compound  symmetry  case  theory  remark  volume [A^3/atom]
ZnBi5  P-62m  at a pressure of 6 GPa  PBEsol  -  25.9
Au3Ag2In2Si3  Pm  -  PBEsol  -  18.6
Al5P3As2  I-4m2  -  GFN1-xTB (tight binding)  -  21.5
WMo2S6  Cm  -1.5% uniaxial deformation along [010]  GFN1-xTB (tight binding)  doubtful: it relaxed to a cell whose proportions differ from the given one's by over 8%  17.2